Calculated properties

Task: estimate the r²SCAN+rVV10 result for Bi2 Hg1 Sn2 in P4/mbm.
Answer: average Bader charge of Hg -0.19 e, average Bader charge of Sn 0.19 e and average Bader charge of Bi -0.09 e

Q: What does r²SCAN give for Sr2CuTeO6 in I4/m?
A: The average Bader charge of Sr is 1.64 e, the average Bader charge of Cu is 1.28 e, the average Bader charge of Te is 3.37 e and the average Bader charge of O is -1.32 e.

Task: estimate the r²SCAN result for In1 Rh2 in Pnma.
Answer: average Bader charge of Rh -0.37 e and average Bader charge of In 0.74 e

Q: What does r²SCAN+U give for Mn1 O7 P2 in P2₁/c?
A: The average Bader charge of Mn is 2.16 e, the average Bader charge of P is 3.89 e and the average Bader charge of O is -1.42 e.